Calculations on Li6CuV2O6F3 in P-1 with r2SCAN+U (remark: the magnetic order is undecided) yield a magnetization M of 0.11 μ_B/atom. With r2SCAN meta-GGA, we obtain for CaO₆SiTe in P6̄c2, hexagonal a shear elastic modulus of 62 GPa and an E of 160 GPa. With r2SCAN+U, we obtain for MoO₃ (molybdenum trioxide) in R3c, rhombohedral a compression modulus of 35 GPa. Calculations on CuO₄VZn in C222₁, orthorhombic with r2SCAN+U yield a compression modulus of 72 GPa. With r2SCAN meta-GGA, we obtain for Ca3MgO in Pm-3m a compression modulus of 44 GPa. With HSE06 hybrid DFT, we obtain for Cl₄CsGa₂LiS₂ in P1, triclinic (temperature: 300) a HSE06 lattice thermal conductivity κ_lat in the c direction at 300 K from the phonon Boltzmann equation of 0.57 W/(m·K). Calculations on Ba₃FeMoO₉Tc in P4mm, tetragonal (wavelength: 555, thickness: 200) with r2SCAN, from the optical spectrum yield a ħω_p (Drude) of 1.77 eV. With r2SCAN meta-GGA, we obtain for AlNaO₄Pt in Imma, orthorhombic a volumetric mass density of 6.60 g/cm3, an energy relative to competing phases of -9 meV/atom and an atomization energy per atom of 5.00 eV per atom. With r2SCAN+U, we obtain for BiLu₃Mo₂O₁₂ in C2, monoclinic a magnetization M of 0.00 μ_B/atom. With r2SCAN meta-GGA, we obtain for the (010) face of GaMg₂N₄Sb in Pmn2₁, orthorhombic an ionization energy of 4.93 eV. Calculations on La3Mg in Pm-3m with r2SCAN meta-GGA yield a cell volume per atom of 33.8 Å³/atom. Calculations on Hf2GaC in P63/mmc (spin-orbit: if heavy) with the Boltzmann equation for a metal (on r2SCAN's electron-phonon coupling, with PBEsol's spin-orbit correction) yield an intrinsic (phonon-limited) resistivity ρe-ph at T = 300 K (r²SCAN plus SOC correction, if any) of 19.63 μΩ-cm, a ρph(300 K) along the best-conducting direction (r2SCAN, SOC-corrected where applicable) of 14.17 μΩ-cm, a ratio of worst-direction to best-direction resistivity in r2SCAN, after any SOC correction of 6.03, a r2SCAN electron mean free path at 300 K, including any spin-orbit correction of 9.9 nm, a Drude transport lifetime τtr at T = 300 K of 14.2 fs and a r2SCAN resistivity of a square wire of width 8 nm at 300 K, including any spin-orbit correction of 25.0 μΩ-cm. With Boltzmann equation in PET-OMat, on a structure that the potential relaxed and DFT didn't, we obtain for BaK₂Ni₃O₆ in P1̄, triclinic (temperature: 300) a MLIP-BTE ⟨κ_lat⟩ at 300 K of 1.86 W/(m·K), a κL,avg (300 K, isotopically pure, BTE, MLIP) of 1.86 W/(m·K), a mean frequency-normalised phonon linewidth at 300 K from MLIP-based Boltzmann transport of 4.64 %, an off-diagonal share of the lattice thermal conductivity at 300 K in an MLIP-based BTE calculation of 27.59 %, a 4-phonon scattering normalised by total scattering for heat-transporting modes at 300 K (phonon Boltzmann equation, MLFF) of 6.2 % and a phonon mean-free-path at a normalised accumulated thermal conductivity of 0.5 at 300 K (Peierls–Boltzmann equation, ML interatomic potential) of 11.7 nm. With r2SCAN meta-GGA, we obtain for Sc3H2S2 in R-3m a magnetization M of 0.00 μ_B/atom. Calculations on As₆CoOs₂ in P1̄, triclinic (gap: HSE06, wavelength: 248, thickness: 500) with r2SCAN with independent particles and HSE06's gap, at long wavelengths yield a zero-frequency IPA refractive index n(0) of 4.29 and an independent-particle birefringence Δn in the long-wavelength limit of 0.349. Calculations on rutile magnesium fluoride with the Bethe-Salpeter equation for an X-ray absorption spectrum (on r2SCAN's bands) yield a BSE absorption cross-section at the first F K-edge peak of 1.47 Mb. With r2SCAN+rVV10, we obtain for CuHgCdZnAlTe5 in P1 a cell volume per atom of 30.1 Å³/atom. With r2SCAN+U, we obtain for Ba2U3O11 in Cm an E_f of -3.34 eV per atom. With optB86b-vdW, we obtain for BS (boron monosulfide) in C2/m, monoclinic a cell volume per atom of 14.1 Å³/atom. Calculations on Ba₃Bi₇K₄O₂₁ in P4/mmm, tetragonal with r2SCAN+rVV10 yield a cell volume per atom of 15.3 Å³/atom. With r2SCAN+rVV10, without spin-orbit coupling, over all directions, we obtain for ordered MgSe₀.₇₅S₀.₂₅ in R3m, rhombohedral a me* of 0.49 m_0. Calculations on CdInPS in P3m1, trigonal with r2SCAN meta-GGA yield an E_f of -0.58 eV per atom. With HSE06+D3, we obtain for wurtzite boron arsenide in P6₃mc, hexagonal an E_f of -0.13 eV per atom. With r2SCAN+rVV10, we obtain for chalcopyrite In₀.₅Ga₀.₅P in I4̄2d, tetragonal (temperature: 300) a r2SCAN-BTE phonon thermal conductivity at 300 K, maximised over all directions of 42.49 W/(m·K), an isotopically pure average lattice thermal conductivity at 300 K (r2SCAN, BTE) of 41.82 W/(m·K), a fractional four-phonon contribution to the inverse lifetime of heat-carrying phonons at 300 K from Boltzmann transport theory at the r2SCAN level of 18.2 %, a phonon MFP at 50% of cumulative κL at 300 K from the Boltzmann transport equation with r2SCAN of 506.5 nm, a lattice contribution to the thermal conductivity along a at 300 K (Boltzmann transport, r2SCAN functional) of 42.49 W/(m·K) and a κL along b at 300 K (r2SCAN, phonon BTE) of 42.49 W/(m·K).